Relaxed structures from a DFT study of In on As's site near the interface of HfO2 on In-terminated InAs(001)

They can include metastable forms and reference structures, such as a clean host or a free molecule. Learned potentials proposed many of the starting structures, and made any amorphous part.

A periodic cell (As79H4Hf84In97O190, charge +1, net moment 1 μB), relaxed in HSE06:
454
Lattice="12.2171 12.2171 0 -12.2171 12.2171 0 -0.5656 0.4822 28.2393" pbc="T T T"
O 0.935 12.98 0.039
In 5.92 15.486 0.212
In -6.277 15.997 0.215
In -0.433 3.154 0.312
In -0.156 14.986 0.268
In -3.614 6.885 0.403
In -2.91 11.945 0.444
In 9.352 11.789 0.541
In 2.896 12.323 0.722
In 2.715 6.59 0.773
In 2.698 18.88 0.79
In -9.27 12.251 0.87
As -1.585 7.981 1.619
As -4.817 4.877 1.723
As 1.257 16.865 1.715
As 1.191 4.71 1.801
As 4.561 8.06 1.81
As -4.859 10.847 1.786
As -7.661 8.042 1.887
As 7.354 10.776 1.851
As -1.779 13.804 1.897
As 10.464 13.773 1.855
As 4.584 13.891 1.928
As -7.612 14.009 1.856
In -4.429 17.358 1.907
As 1.345 10.69 2.019
As -2.423 19.282 2.05
As 1.389 22.866 2.272
In 2.873 3.178 3.261
In -0.343 6.297 3.269
In -3.219 9.314 3.25
In 2.92 15.443 3.276
In 8.885 15.465 3.276
In -6.309 6.31 3.374
In 8.792 9.154 3.388
In -0.172 12.32 3.388
In -6.295 12.389 3.417
In -0.269 18.226 3.362
In 5.757 6.452 3.522
In 2.924 9.276 3.498
In 5.949 12.337 3.485
In 12.02 12.331 3.483
In -3.3 15.379 3.453
In 3.001 21.405 3.659
As -1.774 4.72 4.833
As 10.4 10.742 4.84
As 1.378 13.913 4.838
As 1.351 1.706 4.883
As 4.301 4.736 4.877
As 1.3 7.697 4.857
As -4.726 7.816 4.852
As -1.755 10.823 4.879
As 7.475 13.918 4.909
As 4.364 16.984 4.864
As 1.261 19.842 4.873
As 4.426 10.828 5.007
As -7.746 10.86 5.023
As -4.766 13.835 4.988
As -1.717 16.815 5.027
As 7.375 7.787 5.098
In -0.204 3.221 6.378
In 2.785 6.225 6.449
In -3.268 6.256 6.385
In -0.193 9.287 6.361
In 8.965 12.321 6.413
In -9.367 12.381 6.43
In 2.849 12.396 6.413
In -6.332 15.429 6.388
In 5.892 15.445 6.389
In -0.223 21.467 6.359
In -6.214 9.297 6.47
In -3.234 12.306 6.472
In -0.105 15.359 6.479
In -3.244 18.41 6.469
In 2.815 18.413 6.455
In 5.889 9.339 6.597
As -1.717 7.763 7.905
As 1.355 10.795 7.897
As -1.678 13.838 7.948
As -7.871 13.933 7.943
As 4.36 13.933 7.936
As 10.519 13.861 7.889
As 7.403 16.98 7.914
As -1.721 19.974 7.945
As 4.385 19.981 7.903
As 1.338 22.989 7.876
As 1.261 4.735 7.988
As 4.325 7.748 7.976
As -4.72 10.79 8.039
As 7.485 10.844 8.043
As -4.837 16.943 7.955
As 1.324 16.939 8.037
In -3.231 3.224 9.349
In -0.182 12.268 9.437
In -6.343 12.36 9.409
In 5.868 12.387 9.443
In -3.222 15.424 9.373
In 2.879 21.497 9.448
In -0.192 24.503 9.395
In 2.823 3.227 9.484
In -0.229 6.308 9.516
In 5.868 6.26 9.498
In -3.195 9.22 9.53
In 2.845 9.295 9.496
In 2.866 15.432 9.524
In -0.207 18.511 9.53
In 5.878 18.488 9.475
In -3.212 21.457 9.53
As -4.767 13.906 10.832
As 7.459 13.931 10.841
As -10.947 13.863 10.914
As 1.287 13.855 10.936
As -1.817 4.783 10.966
As 4.292 4.807 11.032
As -4.802 7.747 11.049
As -1.567 10.673 11.018
As -7.796 10.789 10.961
As 4.42 10.796 10.984
As -1.807 16.992 10.976
As 4.323 17.039 11.039
As -1.563 22.906 10.998
As 1.306 7.827 11.071
As -4.807 19.967 11.052
As 1.339 20.045 11.054
In -3.261 12.252 12.2
In 8.963 12.256 12.196
In -6.225 15.507 12.324
In 5.999 15.518 12.342
In -0.286 3.195 12.375
In -9.385 12.333 12.367
In 2.83 12.329 12.404
In -0.279 15.401 12.386
In -3.287 6.266 12.62
In 2.787 6.335 12.645
In -6.262 9.326 12.592
In 5.947 9.318 12.604
In -3.289 18.475 12.618
In 2.798 18.551 12.649
In -0.03 9.334 12.796
In -0.01 21.556 12.774
As -7.729 13.88 13.659
As -1.989 13.905 13.737
As 4.496 13.882 13.672
As 10.235 13.911 13.726
As -4.521 10.803 13.931
As 7.704 10.795 13.925
As 1.234 4.606 14.008
As 1.258 16.804 14.01
As -4.879 16.895 14.133
As 7.34 16.917 14.137
As -1.66 7.673 14.192
As -7.914 7.949 14.18
As 4.283 7.947 14.185
As -10.693 11.044 14.226
As -1.636 19.865 14.168
As 1.497 11.04 14.251
In -6.23 12.368 15.126
In 5.995 12.355 15.122
In -9.132 15.394 15.199
In 3.095 15.377 15.233
In -0.378 0.428 15.281
In -0.402 12.642 15.312
In -0.684 5.573 15.51
In -3.683 14.945 15.498
In 8.541 14.975 15.468
In -0.679 17.745 15.495
In -6.638 18.294 15.48
In 5.596 18.311 15.497
In -2.817 21.69 15.647
In -2.841 9.489 15.684
In -8.962 9.725 15.934
In 3.214 9.724 15.944
O -1.124 22.996 15.967
O -2.117 4.164 16.098
O 3.909 4.897 16.062
O -1.168 10.811 16.053
O -2.118 16.344 16.11
O 3.93 17.113 16.063
O -7.072 10.837 16.237
O 5.125 10.824 16.213
O -5.544 13.918 16.445
O 6.673 13.908 16.432
O 2.709 13.943 16.611
O -9.511 13.956 16.574
O -0.162 1.983 16.777
O -0.152 14.184 16.8
H -3.998 9.324 16.945
H 8.289 9.303 16.952
O 9.404 13.981 17.148
O -2.815 13.937 17.196
O 1.555 9.277 17.32
O 1.599 21.481 17.275
O 5.617 6.323 17.626
O -1.317 8.366 17.604
O 5.625 18.555 17.642
O -3.773 18.748 17.606
O -1.281 20.562 17.559
O -0.438 5.401 17.684
O -3.791 6.555 17.673
Hf -0.286 10.122 17.747
O -0.417 17.573 17.669
Hf -0.255 22.323 17.674
Hf -1.509 3.253 17.803
O -8.069 9.059 17.802
O 4.107 9.071 17.801
Hf -1.502 15.442 17.82
Hf -10.766 13.927 17.993
Hf 1.456 13.911 18.04
Hf 3.87 5.284 18.074
Hf 3.874 17.515 18.066
Hf -6.537 10.379 18.188
Hf 5.657 10.381 18.163
O -11.404 11.946 18.238
O 0.79 11.951 18.329
Hf 5.839 14.031 18.26
Hf -6.382 14.05 18.275
O -7.539 15.58 18.315
O 4.71 15.588 18.325
O 7.524 11.406 18.436
Hf -1.966 18.926 18.449
Hf -1.988 6.738 18.51
O 10.127 10.919 18.499
O -4.685 11.409 18.535
O -7.3 12.305 18.512
O 4.893 12.298 18.496
O 2.271 3.927 18.556
O -2.105 10.915 18.634
O 2.292 16.145 18.555
O 2.293 6.547 18.693
Hf 9.072 12.729 18.721
O 2.308 18.764 18.683
Hf -3.148 12.729 18.81
O 6.898 8.893 18.939
Hf -5.121 19.034 18.946
Hf -5.147 6.827 19.004
O -5.303 8.901 18.998
O -2.478 4.595 19.14
Hf 2.566 8.695 19.081
O -2.472 16.813 19.125
Hf 2.59 20.907 19.06
O 0.103 3.116 19.177
O 7.556 14.251 19.239
O 0.113 15.309 19.201
O -4.674 14.26 19.277
Hf 0.766 5.189 19.424
Hf 0.782 17.378 19.427
Hf 8.65 9.967 19.608
O 10.028 14.343 19.616
O -2.191 14.352 19.646
O 0.489 21.853 19.617
O 0.45 9.624 19.687
Hf -3.586 9.981 19.742
O -9.639 13.491 19.654
O 2.619 13.547 19.688
O -9.294 10.597 19.752
O 2.893 10.6 19.777
O -3.202 19.994 19.796
O -3.203 7.796 19.879
O -0.459 19.077 19.929
O -0.477 6.863 19.99
O 4.366 17.363 20.045
O -4.978 5.083 20.087
O 4.333 5.112 20.056
O -4.983 17.319 20.054
O -7.876 7.939 20.19
O 4.329 7.929 20.175
O 5.342 10.479 20.235
Hf 3.507 15.452 20.226
O -6.864 10.479 20.256
Hf -10.979 11.536 20.321
Hf -8.792 15.447 20.252
Hf -3.756 15.746 20.306
Hf 8.465 15.713 20.3
Hf 1.205 11.494 20.422
O -7.208 14.135 20.445
O 5.074 14.108 20.436
Hf -7.974 12.142 20.469
Hf 4.226 12.145 20.465
O 11.741 12.553 20.512
O 9.014 11.834 20.597
O -0.486 12.539 20.615
O -3.225 11.864 20.755
O 2.117 4.941 20.984
O 2.145 17.123 20.985
Hf -0.664 2.389 21.065
O 1.819 7.874 21.102
Hf -0.693 14.604 21.111
O 1.832 20.087 21.068
O -1.982 21.763 21.122
Hf -0.065 20.647 21.187
Hf -0.078 8.431 21.275
O -2.012 9.547 21.26
O -0.295 4.534 21.403
Hf 3.443 6.535 21.394
O -0.291 16.772 21.378
Hf 3.452 18.748 21.4
O -5.332 19.552 21.435
O -5.35 7.322 21.466
Hf -6.613 8.929 21.514
Hf 5.627 8.925 21.474
O 7.694 9.789 21.608
O -4.559 9.78 21.726
O 1.273 2.551 21.767
O -9.586 12.193 21.81
O 2.629 12.193 21.831
O -6.407 12.388 21.914
O 1.197 14.754 21.868
Hf -3.333 20.212 21.922
O -2.491 3.235 21.97
Hf -3.36 7.971 22.022
Hf 10.545 11.539 21.968
O 5.739 12.327 21.966
O -2.506 15.489 21.973
O 6.976 15.507 22.03
O -5.261 15.553 22.015
O -3.344 18.103 22.018
O -3.354 5.867 22.06
Hf -1.667 11.535 22.106
O 0.385 22.685 22.099
O 0.378 10.45 22.184
Hf -5.335 5.313 22.293
O 3.736 15.125 22.27
O -8.501 15.178 22.313
Hf -5.317 17.568 22.31
O -7.221 17.9 22.496
O 4.985 17.858 22.517
Hf -6.71 14.222 22.596
Hf 5.509 14.177 22.622
O -1.361 19.686 22.577
O -0.972 1.174 22.672
O -1.379 7.455 22.668
O 4.188 8.118 22.747
O -1.098 13.418 22.713
Hf -1.664 5.114 22.805
O -8.014 8.082 22.782
Hf -1.672 17.319 22.777
Hf 1.404 4.474 22.874
Hf 1.396 16.707 22.875
O 8.999 12.385 23.131
O -6.668 10.146 23.237
Hf 7.189 11.426 23.15
Hf -5.096 11.451 23.194
Hf -9.896 13.691 23.199
Hf 2.319 13.698 23.229
O 2.721 5.887 23.299
O 5.723 9.998 23.297
O 2.705 18.134 23.292
O -3.207 12.268 23.455
O 0.073 5.64 23.834
O 0.057 17.885 23.814
Hf 9.803 14.172 23.86
O -3.584 20.361 23.895
O -1.482 22.832 23.907
O -3.631 8.063 23.988
Hf -2.41 14.2 24.018
O -1.135 3.514 24.118
O -1.385 10.666 24.069
O -8.142 13.263 24.067
O 4.097 13.308 24.102
O 6.736 13.278 24.121
O -5.509 13.366 24.092
O -1.133 15.758 24.122
Hf 0.651 22.799 24.227
O 1.767 3.149 24.34
O -5.346 5.339 24.324
O -11.172 12.619 24.337
O 1.004 12.663 24.345
O 1.884 15.416 24.323
O -5.364 17.655 24.321
Hf 4.501 6.158 24.406
Hf 0.702 10.614 24.395
Hf 4.479 18.416 24.413
Hf 4.208 9.259 24.52
Hf -7.998 9.295 24.558
O -2.38 18.006 24.635
O 0.367 20.806 24.626
O -2.399 5.719 24.685
O 0.343 8.606 24.731
O -9.577 10.534 24.725
O 2.733 10.614 24.69
Hf -1.611 20.019 24.701
Hf -1.653 7.828 24.82
O 7.938 10.618 24.878
O 8.436 15.22 24.937
O -3.819 15.35 24.894
O -4.496 10.562 24.993
O -6.486 7.846 25.051
O 5.658 7.805 25.105
O 3.133 7.661 25.233
O 3.161 19.891 25.271
O 10.604 13.172 25.435
O -8.063 16.74 25.38
O 4.113 16.818 25.418
Hf 7.396 8.648 25.514
O -1.579 13.197 25.539
Hf -0.638 4.779 25.697
Hf -4.764 8.596 25.718
Hf -2.635 11.238 25.655
Hf 9.79 11.207 25.719
Hf -0.642 17.063 25.708
Hf -4.024 4.89 25.836
Hf -3.965 17.243 25.897
O -2.536 9.151 26.036
O 5.049 10.443 25.995
O -7.217 10.47 26.046
Hf -8.304 12.318 26
Hf 3.935 12.279 25.981
Hf 7.113 13.969 26
Hf -5.211 14.164 25.965
O -2.456 21.31 26.042
Hf 1.312 7.356 26.103
Hf 1.317 19.664 26.11
O -0.171 23.301 26.071
O 1.342 5.296 26.177
O -0.702 6.787 26.237
Hf -11.856 13.322 26.168
O 1.356 17.617 26.185
O -0.699 19.09 26.231
Hf 2.598 3.689 26.292
O 0.241 11.148 26.341
Hf 0.356 13.255 26.29
Hf 2.53 15.945 26.287
O -9.772 13.76 26.413
O 2.45 13.692 26.467
O -4.069 19.186 26.516
O -4.159 6.762 26.611
O -6.922 13.495 26.649
O 0.253 15.383 26.584
O 8.365 12.645 26.747
O -3.994 12.813 26.652
O 5.374 13.404 26.689
O 0.139 3.07 26.777
O -5.306 15.998 26.932
O -2.21 4.451 27.01
O 6.915 15.813 26.96
O -2.195 16.662 26.957
H 2.83 6.711 27.419
O 7.204 9.332 27.418
H 2.81 18.986 27.448
O 0.964 8.455 27.735
O -5.321 8.899 27.661
O -2.15 11.198 27.662
O 0.999 20.832 27.724
O 3.56 11.512 27.845
O -8.715 11.507 27.86
O -2.169 23.026 27.897
O -11.696 12.686 28.005
O 3.411 16.273 27.975
O -8.823 16.358 27.982
In -3.138 20.757 27.975
In 5.302 10.199 28.138
In 0.007 22.723 28.121
In -0.416 10.052 28.177
In -7.013 10.156 28.209

A periodic cell (As79H4Hf84In97O190), relaxed in HSE06:
454
Lattice="12.2171 12.2171 0 -12.2171 12.2171 0 -0.5656 0.4822 28.2393" pbc="T T T"
O 0.908 12.95 0.022
In -0.175 15.009 0.225
In 5.904 15.543 0.249
In -3.604 6.877 0.396
In 9.45 12.104 0.412
In -7.129 14.77 0.385
In -3.926 19.019 0.418
In 0.867 2.62 0.459
In -2.878 11.943 0.505
In 2.893 12.363 0.693
In 2.799 6.595 0.787
In -4.989 16.422 0.83
In 2.717 18.763 0.763
In -9.484 11.828 0.981
As -1.717 20.027 1.53
As -1.564 7.958 1.619
As -1.481 1.774 1.699
As -4.791 4.896 1.744
As 7.471 10.95 1.729
As 1.204 16.857 1.734
As 4.591 8.112 1.826
As -4.843 10.814 1.809
As -7.7 8.025 1.866
As -1.744 13.808 1.903
As 4.571 13.918 1.927
As 1.347 4.758 1.95
As 1.376 10.694 2.003
As 1.02 22.573 2.153
As -8.076 13.481 2.382
In 9.057 9.323 3.144
In -3.514 15.451 3.099
In -3.181 3.24 3.174
In -0.392 18.411 3.202
In -0.355 6.286 3.295
In -3.192 9.286 3.265
In 2.889 15.457 3.263
In -6.307 6.329 3.368
In -0.151 12.309 3.379
In 11.963 12.336 3.377
In 6.009 12.363 3.421
In 2.827 3.232 3.53
In 2.924 9.3 3.523
In 5.711 6.612 3.605
In -6.186 12.209 3.602
In 2.875 21.395 3.575
As -1.851 16.837 4.749
As 1.378 13.909 4.827
As 7.535 13.962 4.836
As 4.36 16.99 4.846
As 1.277 1.644 4.946
As -1.767 4.718 4.861
As 4.459 4.736 4.933
As 1.325 7.686 4.863
As -4.725 7.811 4.868
As 7.589 7.857 4.865
As -1.73 10.81 4.879
As 10.431 10.809 4.878
As -4.69 13.871 4.935
As 1.24 19.798 4.87
As 4.472 10.863 4.966
As -7.813 10.737 5.056
In -0.222 15.412 6.302
In 5.927 15.452 6.33
In -0.203 21.468 6.332
In -0.231 3.201 6.416
In -3.268 6.252 6.396
In -0.175 9.277 6.367
In -9.368 12.35 6.436
In 2.876 12.407 6.396
In 8.96 12.369 6.399
In -6.231 15.369 6.442
In -3.211 18.402 6.363
In 2.8 18.396 6.447
In 2.834 6.231 6.452
In -6.253 9.227 6.506
In 5.994 9.322 6.451
In -3.219 12.31 6.453
As -1.706 7.759 7.908
As 4.411 7.775 7.909
As 1.383 10.799 7.88
As -7.859 13.914 7.934
As -1.668 13.866 7.902
As 4.389 13.948 7.903
As 10.496 13.866 7.933
As -4.78 16.975 7.934
As 7.401 16.972 7.917
As 4.363 19.928 7.945
As -1.722 19.96 7.896
As 1.336 22.974 7.895
As 1.292 4.728 7.97
As -4.729 10.781 8.005
As 7.497 10.833 7.994
As 1.253 16.906 7.958
In -3.243 3.231 9.375
In -6.333 12.344 9.408
In -0.168 12.288 9.398
In 5.874 12.37 9.405
In -3.197 15.435 9.366
In -0.193 24.496 9.399
In 2.84 3.218 9.478
In -0.205 6.302 9.504
In 5.894 6.265 9.476
In -3.199 9.223 9.515
In 2.896 9.293 9.453
In 2.834 15.429 9.459
In -0.21 18.504 9.493
In 5.877 18.456 9.499
In -3.203 21.446 9.49
In 2.875 21.486 9.463
As -4.758 13.913 10.814
As 7.446 13.913 10.836
As -10.939 13.859 10.91
As 1.294 13.856 10.92
As -1.799 4.785 10.965
As 4.309 4.813 11.01
As -4.799 7.742 11.046
As 1.344 7.828 11.04
As -1.559 10.685 10.985
As -7.794 10.786 10.967
As 4.435 10.795 10.971
As -1.795 16.999 10.977
As 4.292 17.008 11.028
As -4.795 19.973 11.039
As 1.326 20.028 11.049
As -1.574 22.895 10.987
In 8.954 12.245 12.195
In -3.255 12.252 12.186
In -6.226 15.502 12.316
In 5.978 15.494 12.338
In -0.279 3.188 12.378
In -9.386 12.33 12.376
In 2.834 12.322 12.388
In -0.27 15.401 12.381
In -3.282 6.258 12.617
In 2.799 6.329 12.639
In -6.26 9.322 12.594
In 5.96 9.32 12.6
In -3.287 18.479 12.616
In 2.794 18.543 12.645
In -0.015 9.335 12.761
In -0.022 21.548 12.763
As -7.732 13.885 13.666
As -1.983 13.903 13.725
As 4.489 13.863 13.683
As 10.233 13.902 13.722
As -4.511 10.802 13.923
As 7.716 10.783 13.935
As 1.246 4.597 14.01
As 1.251 16.806 14.015
As -4.884 16.899 14.124
As 7.343 16.892 14.126
As -1.639 7.659 14.171
As -7.922 7.949 14.176
As 4.297 7.941 14.182
As -10.714 11.04 14.227
As 1.508 11.029 14.236
As -1.644 19.874 14.177
In 5.996 12.334 15.125
In -6.222 12.368 15.121
In -9.129 15.39 15.229
In 3.09 15.377 15.23
In -0.393 0.43 15.3
In -0.394 12.635 15.296
In -0.685 5.551 15.512
In 8.537 14.94 15.484
In -3.68 14.953 15.482
In -0.685 17.76 15.5
In -6.63 18.295 15.497
In 5.6 18.305 15.476
In -2.821 9.467 15.671
In -2.809 21.674 15.698
In -8.982 9.732 15.937
In 3.226 9.707 15.953
O -1.147 10.792 16.023
O 3.926 17.118 16.041
O -1.151 23.024 16.026
O -2.119 4.135 16.1
O 3.913 4.902 16.078
O -2.123 16.357 16.102
O -7.083 10.844 16.225
O 5.136 10.801 16.225
O -5.548 13.924 16.436
O 6.681 13.896 16.429
O 2.695 13.933 16.594
O -9.504 13.958 16.61
O -0.147 1.98 16.785
O -0.166 14.183 16.785
H -3.992 9.308 16.919
H 8.222 9.311 16.938
O 9.412 13.936 17.172
O -2.818 13.953 17.174
O 1.569 9.266 17.31
O 1.571 21.507 17.295
O 5.625 6.328 17.644
O -3.79 6.559 17.648
O -1.306 8.347 17.572
O 5.618 18.572 17.617
O -3.779 18.759 17.643
O -1.316 20.586 17.576
O -0.432 5.382 17.68
Hf -0.281 10.106 17.725
O -0.434 17.598 17.672
Hf -0.27 22.346 17.726
Hf -1.508 3.231 17.809
O 4.119 9.045 17.816
O -8.094 9.081 17.799
Hf -1.51 15.452 17.812
Hf -10.764 13.925 18.032
Hf 1.441 13.901 18.021
Hf 3.863 17.534 18.046
Hf 3.869 5.303 18.088
Hf -6.554 10.397 18.182
Hf 5.668 10.36 18.181
O 0.785 11.939 18.302
O -11.426 11.96 18.299
Hf 5.83 14.036 18.256
Hf -6.376 14.054 18.274
O -7.516 15.602 18.333
O 4.699 15.593 18.292
Hf -1.99 6.73 18.497
O -4.693 11.421 18.5
O 7.524 11.392 18.511
O -7.316 12.32 18.507
O 4.905 12.287 18.485
O 2.282 16.163 18.528
Hf -1.974 18.948 18.485
O 2.283 3.932 18.571
O -2.107 10.903 18.584
O 10.111 10.911 18.593
O 2.282 6.548 18.682
O 2.298 18.786 18.676
Hf -3.143 12.727 18.778
Hf 9.065 12.721 18.78
Hf -5.148 6.842 18.977
O -5.315 8.918 18.971
O 6.899 8.882 18.993
Hf -5.124 19.027 18.988
O -2.481 4.594 19.116
Hf 2.567 8.677 19.089
O -2.476 16.815 19.134
Hf 2.573 20.927 19.074
O 0.102 3.106 19.19
O 7.546 14.25 19.24
O 0.113 15.313 19.179
O -4.663 14.263 19.262
Hf 0.765 5.178 19.43
Hf 0.774 17.391 19.419
O 10.021 14.343 19.625
O -2.186 14.351 19.625
O 0.459 9.607 19.669
Hf -3.592 9.986 19.713
Hf 8.632 9.969 19.707
O -9.619 13.535 19.69
O 2.615 13.545 19.657
O 0.47 21.85 19.654
O -3.206 7.809 19.848
O -9.309 10.62 19.76
O 2.888 10.598 19.751
O -3.209 19.991 19.853
O -4.982 5.102 20.049
O -0.478 6.862 19.971
O 4.359 17.373 20.008
O -0.463 19.087 19.952
O 4.345 5.144 20.075
O -4.983 17.308 20.091
O 4.303 7.922 20.213
O -7.89 7.971 20.186
O 5.32 10.459 20.237
Hf -8.741 15.455 20.248
Hf 3.488 15.462 20.194
O -6.869 10.505 20.252
Hf -3.753 15.736 20.314
Hf 8.452 15.733 20.286
Hf -10.997 11.514 20.397
Hf 1.199 11.482 20.399
Hf 4.221 12.138 20.444
O -7.168 14.136 20.442
O 5.052 14.118 20.403
Hf -7.979 12.164 20.476
O -0.486 12.537 20.582
O 11.741 12.543 20.594
O -3.205 11.869 20.696
O 8.995 11.853 20.712
O 2.122 4.928 20.998
O 2.152 17.14 20.956
Hf -0.705 2.398 21.095
O 1.812 7.846 21.126
Hf -0.683 14.605 21.088
O 1.826 20.101 21.084
O -2.009 9.558 21.226
Hf -0.071 20.653 21.244
O -2.011 21.76 21.206
Hf -0.083 8.42 21.264
O -0.314 4.549 21.392
O -5.357 7.341 21.432
O -0.28 16.766 21.358
Hf 3.451 18.766 21.384
Hf 3.45 6.517 21.458
Hf 5.597 8.914 21.502
Hf -6.605 8.952 21.506
O -5.358 19.531 21.493
O -4.555 9.796 21.691
O 7.654 9.774 21.682
O -9.578 12.189 21.836
O 2.619 12.182 21.802
O 1.215 14.755 21.817
O 1.189 2.518 21.861
O 5.773 12.349 21.897
O -6.409 12.394 21.947
O -2.532 3.286 21.95
O -3.37 5.902 22.034
Hf -3.367 7.997 22.006
O -5.245 15.525 22.045
O -2.487 15.477 21.965
O 6.944 15.53 21.99
Hf -3.354 20.187 22.001
Hf -1.675 11.535 22.07
Hf 10.548 11.525 22.068
O -3.353 18.086 22.067
O 0.388 22.66 22.136
O 0.374 10.446 22.168
O 3.717 15.137 22.243
Hf -5.344 5.337 22.27
O -8.509 15.128 22.292
Hf -5.329 17.537 22.352
O 4.973 17.864 22.45
O -1.385 7.48 22.647
Hf -6.717 14.211 22.636
Hf 5.497 14.193 22.567
O -7.24 17.819 22.575
O -1.363 19.677 22.619
O -1.159 1.211 22.666
O -1.045 13.405 22.702
Hf -1.705 5.115 22.809
O -7.988 8.096 22.787
O 4.207 8.051 22.8
Hf 1.447 16.698 22.849
Hf -1.638 17.336 22.774
Hf 1.353 4.491 22.862
O -6.633 10.139 23.247
O 5.562 10.094 23.233
Hf 7.115 11.413 23.172
Hf 2.299 13.683 23.196
Hf -5.099 11.479 23.253
Hf -9.92 13.658 23.251
O 2.732 18.138 23.277
O 2.715 5.853 23.364
O 8.999 12.232 23.405
O -3.223 12.316 23.351
O 0.027 5.625 23.843
O 0.109 17.855 23.783
O -3.64 8.13 23.968
O -1.407 10.676 24.046
Hf -2.396 14.188 23.965
Hf 9.746 14.179 23.974
O -3.594 20.323 23.963
O -1.4 22.804 23.999
O -1.235 3.532 24.143
O -8.113 13.299 24.083
O 4.063 13.286 24.065
O 6.679 13.286 24.063
O -1.145 15.758 24.11
O -11.348 12.626 24.231
O -5.557 13.318 24.207
O 1.794 3.172 24.29
O -5.466 5.449 24.279
O 1.878 15.391 24.299
Hf 0.714 22.803 24.33
Hf 0.684 10.596 24.373
O 1.026 12.64 24.356
O -5.379 17.56 24.372
Hf 4.557 18.416 24.379
Hf 4.516 6.148 24.492
O -2.454 5.796 24.633
Hf 4.237 9.248 24.567
Hf -7.964 9.317 24.57
O -2.333 18.003 24.645
O 0.408 20.799 24.649
O 0.351 8.588 24.718
O 2.708 10.563 24.704
O -9.484 10.66 24.731
Hf -1.666 7.828 24.798
O 8.273 15.291 24.819
Hf -1.604 20.088 24.775
O -3.849 15.273 24.865
O 7.749 10.546 24.969
O -4.449 10.608 25.024
O 5.74 7.819 25.074
O -6.473 7.898 25.08
O 3.168 7.638 25.304
O 3.201 19.919 25.254
O 4.126 16.81 25.368
O -1.606 13.192 25.526
O 10.597 13.161 25.475
Hf 9.607 11.223 25.619
Hf -4.746 8.63 25.731
Hf 7.482 8.586 25.71
Hf -2.588 11.229 25.704
O -8.131 16.838 25.653
Hf -0.575 17.053 25.673
Hf -0.797 4.785 25.773
Hf -3.859 17.162 25.849
Hf -4.058 4.916 25.851
Hf 3.877 12.258 25.946
Hf 6.96 14.068 25.935
O -2.516 9.156 26.044
O 5.027 10.475 26.008
Hf -8.267 12.36 26.016
O -2.461 21.384 26.049
Hf 1.291 7.34 26.098
O -7.169 10.526 26.064
Hf -5.177 14.192 26.059
Hf 1.369 19.613 26.082
Hf 2.415 3.667 26.167
O 1.263 5.312 26.21
Hf -11.899 13.16 26.224
O -9.853 13.609 26.162
O 1.408 17.583 26.153
O -0.653 19.063 26.204
O -0.744 6.82 26.252
O 0.164 11.122 26.316
Hf 0.339 13.254 26.283
Hf 2.573 15.915 26.259
O 0.152 23.296 26.259
O 2.425 13.676 26.483
O 0.152 3.059 26.567
O -4.179 6.809 26.597
O 8.221 12.781 26.633
O 0.292 15.362 26.56
O -4.081 19.037 26.561
O -4.037 12.792 26.729
O 5.258 13.443 26.651
O -7.031 13.794 26.799
O -2.405 4.445 26.862
O 6.82 15.881 26.938
O -2.095 16.612 26.947
O -4.932 15.954 27.116
H 2.883 18.964 27.421
H 2.878 6.564 27.472
O 6.884 8.963 27.615
O 10.075 11.228 27.645
O -5.292 8.935 27.684
O -2.148 11.179 27.707
O 0.983 20.68 27.73
O 1.007 8.417 27.753
O 3.515 11.5 27.838
O -8.655 11.58 27.882
O 3.406 16.301 27.959
O -9.699 15.646 28.125
In -0.6 22.074 28.107
In -0.397 10.028 28.185
In -7.009 10.127 28.228
In 5.289 10.288 28.167
O -11.655 13.264 28.236
